Q: What does ωB97M-V//r²SCAN+rVV10 give for Zr(NMe2)4 adsorbed on Si(110), with one H on each top Si atom (coverage 0.80 per nm², intact) (remark: not checked against measurements)?
A: The adsorption energy (negative if bound) is -0.71 eV.

Task: estimate the r²SCAN+rVV10 result for butanal adsorbed on TiN(111), with a full layer of O in the places of the next N, and H on one O in three (coverage 1.08 per nm², intact) (remark: not checked against measurements; an idealized termination; at best metastable, as a reacted form is lower in r2SCAN+rVV10).
Answer: adsorption energy (negative if bound) -0.80 eV

Q: What does RPBE-D3//r²SCAN+rVV10 give for WF₆ adsorbate on hydroxylated hexagonal wurtzite ZnO(101̄0) with surface densities of 3.0 nm⁻² terminal OH, 3.0 nm⁻² bridging OH and 3.0 nm⁻² H₂O (molecular adsorbate, areal density 0.75 nm⁻²) (remark: not checked against measurements; a bond of the surface opens)?
A: The adsorption energy (negative if bound) is -1.05 eV.

Q: What does optB88-vdW//rev-vdW-DF2 give for AlClF2 adsorbed on Al/Ir-terminated IrAl(110) (remark: the same calculation in rev-vdW-DF2 missed its lab check)?
A: The adsorption energy (negative if bound) is -2.31 eV and the formation energy (against Al(s), HCl(g), HF(g) and H2(g)) is -6.12 eV.

Q: What does rev-vdW-DF2//r²SCAN+rVV10 give for adsorption structure of HfCl₄ on bare, non-hydroxylated α-MoO₃(010) (molecular adsorbate, areal density 0.77 nm⁻²) (remark: not checked against measurements)?
A: The adsorption energy (negative if bound) is -0.44 eV.

Task: estimate the ωB97M-V//r²SCAN+rVV10 result for hexafluorobutadiene adsorbed on Si0.5Ge0.5(100)-(2×1), with one H on each dimer atom (molecular adsorbate, areal density 0.82 nm⁻²) (remark: not checked against measurements; one random arrangement of the alloy; at best metastable, as a reacted form is lower in r2SCAN+rVV10).
Answer: adsorption energy (negative if bound) -0.38 eV

Q: What does optB88-vdW//rev-vdW-DF2 give for CH₄ on Si-terminated tetragonal MoSi₂(112) (remark: the same calculation in rev-vdW-DF2 missed its lab check)?
A: The adsorption energy (negative if bound) is -0.18 eV.

Q: What does RPBE-D3//r²SCAN+rVV10 give for HBr on the fluorinated (111) surface of bixbyite In₂O₃ carrying 3.4 bridging F atoms per nm² (molecular adsorbate, areal density 0.56 nm⁻²) (remark: not checked against measurements; at best metastable, as a reacted form is lower in r2SCAN+rVV10)?
A: The adsorption energy (negative if bound) is -0.39 eV.